- Ti4NbAl11 (P4mm), neutral Al vacancy (site 4 of 7), 64-atom cell: GGA-PBEsol near-Fermi-level density of states (DOS, window half-width ≈ 0.4 eV) 0.473 states/eV per atom
- InCdPS (No. 160), Au incorporated on the Cd sublattice, 1-in-7 replacement: RS-DDH (remark: doubtful) net spin magnetisation per cell 1 μB
- Mo2N3 (Cm), (010) surface, 12.8 Å film: vdW-DF2 (remark: doubtful: it includes the strain energy of another functional's geometry) surface formation energy 2.1 J/m²
- SnSi4C (No. 156), B incorporated on the C sublattice, 1-in-4 replacement: HSE06 calculated widest band gap in the vicinity of the Fermi level 0.497 eV, calculated highest occupied to lowest unoccupied eigenvalue gap 0.000 eV
- Hf6Sb2As (P-62m), (10-10) surface, 12.9 Å film: PET-OMat-S (machine-learned potential) surface formation energy 1.3 J/m²
- 1T-SnSe2, Ti incorporated on the Sn sublattice, 1-in-9 replacement: r²SCAN+rVV10 substitution energy -2.0 eV
- (001)-oriented Al2GaInO6 surface (No. 15), 10.4-Å-thick slab: GGA-PBEsol E_vac − E_VBM 7.0 eV
- In2CrTeO8 (Cmmm), N substituting for O (next to 1 Cr), 1 in 16: r²SCAN a 6.599 Å, length of lattice vector b 6.862 Å, lattice constant c 6.243 Å, avg. dopant–NN distance 1.624 Å, ΔV/V (per-atom volumes) 0.441 %
- (110)-oriented In3NP2 surface (No. 36), 11.5-Å-thick slab: r²SCAN mean nearest-neighbour distance 2.263 Å, z_max − z_min of the slab's atomic positions 10.77 Å, shortest interatomic contact 2.044 Å
- Sc4AsSe3 (No. 139), P incorporated on the As sublattice, 1-in-4 replacement: r²SCAN a 5.450 Å, lattice constant c 10.99 Å, average of the 6 shortest interatomic distances from the doping site 2.608 Å, ΔV/V (per-atom volumes) -0.544 %
- CoTeO3 (Pnma), (001) surface, 10.5 Å film: r²SCAN+rVV10 (remark: not the ground state) E_vac − E_VBM 5.2 eV
- Ti2IrAl3 (P63/mmc), neutral Ti vacancy, 36-atom cell, from the pure elements: r²SCAN E_form 3.1 eV
- (110)-oriented CuAu5 surface (No. 123), 8.1-Å-thick slab: GGA-PBEsol calculated bandgap 0.0 eV
- Mg5Sb (No. 65), Sn incorporated on the Mg sublattice (site 2 of 3), 1-in-30 replacement: r²SCAN near-Fermi-level density of states (DOS, window half-width ≈ 0.4 eV) 0.384 states/eV per atom
- Ca5P3H (P63/mcm), neutral Ca vacancy (14-fold site), 36-atom cell, from the pure elements: GGA-PBEsol E_form 3.4 eV
- (110)-oriented Pt2La3Si4 surface (No. 12), 7.8-Å-thick slab: r²SCAN near-Fermi-level density of states (DOS, window half-width ≈ 0.2 eV) 0.578 states/eV per atom
- InPt2Mg (No. 139): PET-OMat-S (machine-learned potential) bulk modulus K 135 GPa
- In8N3As5 (No. 25), Se incorporated on the As sublattice (site 1 of 3), 1-in-10 replacement: vdW-DF2 (remark: doubtful: it includes the strain energy of another functional's geometry) substitution energy -0.9 eV
- Pd6FeW (No. 123), Mn incorporated on the Fe sublattice, 1-in-4 replacement: HSE06 (remark: doubtful: it includes the strain energy of another functional's geometry) substitution energy -2.5 eV
- YNiZn3 (P21/m), (100) surface, 12.1 Å film: r²SCAN+rVV10 surface formation energy 1.3 J/m²
- La5RuTe4, (001) film, about 10 Å thick (on the ordered crystal's own axes): HSE06 near-Fermi-level density of states (DOS, window half-width ≈ 0.2 eV) 0.500 states/eV per atom
- Bi2SrO4 (No. 166), Pb incorporated on the Bi sublattice, 1-in-8 replacement: LDA (remark: doubtful: the moment doesn't fit the electron count, so bands are partly filled on this k-mesh) net spin magnetisation per cell 0.777 μB, largest single-site spin moment (m_max) 0.134 μB
- (010)-oriented CdK2SbH surface (No. 11), 4.8-Å-thick slab: HSEsol calculated bandgap 2.1 eV
- (101)-oriented Co3TaTi2 surface (No. 123), 5.5-Å-thick slab: SevenNet-l3i5 (machine-learned potential) surface formation energy 1.9 J/m²